Simulation summary

When monoclinic CeTaO4Br (No. 12) is calculated with DFT (r2SCAN), the energy spacing of the two uppermost valence bands is 0.56 eV.
When rhombohedral HfAu4Al2 (No. 166) is calculated with DFT (r2SCAN), the calculated SOC-corrected band gap is 0.00 eV.
We ran r²SCAN+rVV10 on Sr3SiO (Imma) and found that its hydrostatic pressure coefficient of the energy gap is -35.3 meV/GPa, its calculated band gap volume deformation potential is 1.86 eV, its calculated dE_g^dir/d ln V is 1.86 eV and its bulk modulus is 52.8 GPa.
We ran DFT (r2SCAN) on hexagonal KAgSO4 (No. 173) and found that its mh* (ab plane) is 2.0 m_0.
When monoclinic Co2Al9 (No. 14) is calculated with DFT (r2SCAN) (remark: metallic, and in good metals electrons carry most of the heat), the electronic thermal conductivity κe at room temperature estimated using the Wiedemann-Franz law is 26 W/(m·K), the B/G is 1.40, the longitudinal sound velocity is 7.81 km s⁻¹, the transverse elastic wave velocity vt is 4.72 km s⁻¹, the mean acoustic wave velocity is 5.22 km s⁻¹, the characteristic Debye temperature Θ is 635 K and the minimum lattice thermal conductivity κ_min is 1.6 W/(m·K).
When orthorhombic Ba6Mg5Ag (No. 65) is calculated with DFT (r2SCAN), the reflectance (λ = 450 nm) is 50 %, the reflectance (λ = 550 nm) is 50 %, the reflectance (λ = 633 nm) is 43 % and the reflectance (λ = 650 nm) is 42 %.
We ran DFT (r2SCAN) on monoclinic KRe2O4F7 (No. 13) and found that its r2SCAN gap without SOC is 3.58 eV.
We ran DFT (r2SCAN) on TiPd4Sn (C2/m) and found that its ΔHf is -0.6 eV per atom.